DFT results

Task: estimate the HSE06 result for MgCdTi2N4 (Pc) (remark: doubtful: the cell and its end members may not have kept one structure).
Answer: ΔE_mix vs. Pna21 CdTiN2 and Pna21 MgTiN2 19.05 meV/atom